First-principles data

Calculations on the (10-11) surface of Ti7Sn4 (R-3m) (14.3 Å film) with r²SCAN+D3(BJ)-ATM yield a surface energy γ of 1.94 J/m^2.